In4Te3 in R-3m by PBEsol => lowest optical phonon at the zone centre (negative if imaginary) 47.43 cm⁻¹
AuPd in I41/amd by EAM (force field) => lowest optical phonon at the zone centre (negative if imaginary) 97.14 cm⁻¹
orthorhombic ordered Sn0.125Ge0.125Si0.75 in Pmm2, #25, under 2 GPa pressure by r²SCAN => lowest optical phonon at the zone centre (negative if imaginary) 75.54 cm⁻¹
trigonal Hf1 S4 Se2 V2 in P-3m1, #164 by HSE06+D3(BJ) => lowest optical phonon at the zone centre (negative if imaginary) 31.18 cm⁻¹